mTASK gives LiLuS2 in R-3m a calculated lowest direct bandgap of 4.565 eV.
DFT (LDA) predicts that AlGa3CO4 in Cc (remark: doubtful: it includes the strain energy of another functional's geometry) has a ΔE_mix vs. Cmc21 Al4CO4 and Cmc21 Ga4CO4 of 5.346 meV atom⁻¹.
hybrid DFT (HSE06) predicts that LaIrPoO6 in P312 has an atomic volume of 15 Å³ per atom.
DFT (PBEsol) predicts that ordered Ba2Zn0.5Cd0.5 in Cmmm ((001) plane strained biaxially by -4.5%) has a lowest Γ-point phonon frequency excluding acoustic modes (imaginary reported as negative) of 31.15 1/cm.
DFT (r2SCAN) predicts that Cu4MnSe4 in I-42m (under an applied pressure of 16 GPa) has an a of 5.237 Å, a unit-cell parameter c of 10.84 Å, a mass density of 6.982 g cm⁻³, a mean nearest-neighbor separation of 2.304 Å, a minimum first-shell distance around Mn of 2.409 Å and a longest Mn bond length in the first coordination shell of 2.618 Å.
WC predicts that ZrIrP in F-43m has an atomic volume of 18 Å³ per atom.
DFT (r2SCAN) predicts that HfNb2C2N in P3m1 has a formation energy from the elements of -1.1 eV atom⁻¹.
WC predicts that ordered Ba0.5Sr0.5Mg2 in F-43m has an atomic volume of 31 Å³ per atom.
hybrid DFT (HSE06) gives Ag2Ga2STe3 in C2 a formation energy from the elements of -0.4 eV atom⁻¹.
TPSS predicts that Ta2P2TeSe in C2 has a density of states within about 0.4 eV of the Fermi energy of 0.418 states/eV per atom.
BEEF-vdW predicts that Sc8S5O7 in C2 (remark: doubtful: it includes the strain energy of another functional's geometry) has a formation energy from the elements of -2.8 eV atom⁻¹.
PET-MAD-S 1.6 (machine-learned potential) gives pyrite-type PtP2 in Pa-3 an average lattice thermal conductivity at 300 K of 47.29 W m-1 K-1 and an average κL at 300 K (isotopically pure) of 48.75 W m-1 K-1. When it is measured, the thermal conductivity is 0.26 W/(cm K) (polycrystal, 300 K, hot-pressed sample).